zirconium (Zr) (P6₃/mmc), I_1 stacking fault on (0001), under 2% tensile biaxial strain in the plane / r²SCAN (remark: not checked against measurements) / fault energy per unit area 177 mJ/m²
indium(III) nitride (InN) (P6₃mc), (0001) ESF / r²SCAN (remark: not checked against measurements) / fault energy per unit area 126 mJ/m² / unrelaxed fault energy 129 mJ/m²
Ti (P63/mmc), I3 (T2) stacking fault on (0001) / RPBE on r²SCAN geometries (remark: not checked against measurements) / fault energy per unit area 335 mJ/m²
intrinsic SF on (111) in a disordered face-centred cubic Ag₀.₉₁₇In₀.₀₈₃ alloy, without segregation / PBEsol on r²SCAN geometries (remark: the same calculation in r2SCAN missed its lab check) / stacking fault energy 3.2 mJ/m²
boron monoarsenide (BAs) (F-43m), (111) ISF / HSE06 on r²SCAN geometries / fault energy per unit area 54.0 mJ/m²
aluminium nitride (AlN) (P6₃mc), IDB* inversion domain boundary on (10-10), with 10×10²⁰ free holes per cm³ / PBEsol on r²SCAN geometries (remark: not checked against measurements) / fault energy per unit area 241 mJ/m²
Ru (P63/mmc), I2 stacking fault on (0001), under 2% compressive biaxial strain in the plane / LDA on r²SCAN geometries (remark: not checked against measurements) / fault energy per unit area 601 mJ/m²
gallium(III) antimonide (GaSb) (F-43m), (111) ISF, under 2% tensile biaxial strain in the plane / LDA on r²SCAN geometries (remark: not checked against measurements) / fault energy per unit area 60.8 mJ/m²
Os (P63/mmc), I1 stacking fault on (0001) / r²SCAN (remark: not checked against measurements) / fault energy per unit area 426 mJ/m² / unrelaxed fault energy 487 mJ/m²
zinc(II) oxide (ZnO) (P6₃mc), I_2 stacking fault on (0001), under 2% tensile biaxial strain in the plane / PBEsol on r²SCAN geometries (remark: not checked against measurements) / fault energy per unit area 82.4 mJ/m²
CuPd (Pm-3m), antiphase boundary on (112), with a shift of 1/2[11-1] / r²SCAN (remark: this method missed its lab check) / fault energy per unit area 203 mJ/m²
SiC (P63mc), single Shockley stacking fault (3,1) on (0001), 4H polytype, Zhdanov numbers counted towards the Si face, with 10×10²⁰ free holes per cm³ / r²SCAN (remark: not checked against measurements) / fault energy per unit area 14.0 mJ/m²